DFT results

Formula & Space group & System & Functional & Remark & Result & lab value \\
\hline
FeRuSi4 & Pmma & superlattice, 2/2 stacking & PBEsol & - & density of states within about 0.4 eV of the Fermi level 0.358 states/eV per atom & - \\
S2Ta & R-3m & - & LDA & - & density of states within about 0.4 eV of the Fermi level 0.476 states/eV per atom & - \\
HfBiSb & Pma2 & 2 + 2 superlattice & MS-B86bl & doubtful & density of states within about 0.4 eV of the Fermi level 0.355 states/eV per atom & - \\
Ti6WIr5 & Cmmm & - & LDA & - & density of states within about 0.4 eV of the Fermi level 0.884 states/eV per atom & - \\
Al3CuScTi & P3m1 & superlattice, 1/1 stacking & revTPSS & - & density of states within about 0.4 eV of the Fermi level 0.543 states/eV per atom & - \\
YCu2Ni2In & P-4m2 & 2 + 2 superlattice & PBEsol & - & density of states within about 0.4 eV of the Fermi level 0.642 states/eV per atom & - \\
Ag2CaGe2 & I4/mmm & - & PBEsol & - & density of states within about 0.4 eV of the Fermi level 0.308 states/eV per atom & - \\
ordered ScZr1.5Ti1.5P2 & Pmm2 & superlattice, 1/1 stacking & HSE06 & - & density of states within about 0.4 eV of the Fermi level 0.552 states/eV per atom & - \\
FeSe2Zr6 & P-62m & - & r²SCAN+rVV10 & - & density of states within about 0.4 eV of the Fermi level 0.745 states/eV per atom & - \\
AlFe3 & Pm-3n & - & r2SCAN & - & density of states within about 0.4 eV of the Fermi level 0.567 states/eV per atom; spin polarisation near the Fermi level -33.32 %; largest spin moment on one atom 2.648 μB & AlFe3 (Fm-3m): ordered moment = 2.2 μB (for Fe, Fe site with eight Fe neighbours) \\
cubic Laves phase Cr2Hf & - & - & optB88-vdW & - & density of states within about 0.4 eV of the Fermi level 0.772 states/eV per atom & - \\
MnRuAs2P2 & P2/m & 1 + 1 superlattice & r2SCAN & - & density of states within about 0.4 eV of the Fermi level 0.289 states/eV per atom; spin polarisation near the Fermi level -35.79 % & - \\